Simulation summary

PBEsol predicts that YAgHfS4 (Imma) has a mh* (harmonic average over directions) of 0.350 mₑ, a VRH shear modulus G of 25.00 GPa, a VRH Young's modulus of 67.27 GPa, a Poisson's ratio (Hill) of 0.345 and a vL (polycrystal) of 4.469 km s⁻¹.
HSE06 predicts that BeHgS2 (Pmn21) has an electron effective mass of 0.25 mₑ.
PBEsol+DMFT predicts that Sc3TiIn4 (I4/mmm) (on the lattice of LuSc3In4) has a largest persistent d-electron local moment in the paramagnet of 1.191 μB and a largest instantaneous d-shell magnetic moment of 1.923 μB.
r2SCAN+D4 predicts that Li2TlI3 (P-4m2) (under 4 GPa pressure) has a lowest ω_opt(Γ) (< 0 if imaginary) of 23.46 cm⁻¹, an orientationally averaged electronic relative permittivity εr,∞ of 4.487, a mean long-wavelength refractive index of 2.118 and a refractive index difference ne − no of -0.084.
vdW-DF gives TiV2S4Se2 (P-3m1) a DOS within ~0.2 eV of EF of 0.430 states/eV per atom, a spin polarisation of the electronic states near the Fermi level of 71.89 % and a highest spin moment of any atom of 1.282 μB.
PBEsol gives YInSe2 (R3m) (remark: doubtful: the gap is so narrow that the bands may be inverted) an electron effective mass of 0.36 mₑ.
r2SCAN predicts that Hf3TiRh2 (P4mm) has a DOS within ~0.2 eV of EF of 0.657 states/eV per atom.
PBEsol gives BaPdInSn (R3m) a lowest ω_opt(Γ) (< 0 if imaginary) of 76.57 cm⁻¹, a phonon-limited basal-plane resistivity at 300 K of 29.58 micro-ohm cm, a phonon-limited electrical resistivity ρc at 300 K of 63.48 micro-ohm cm, an electron-phonon mass enhancement parameter λ of 0.517 and an electron mean free path at 300 K of 6.229 nm.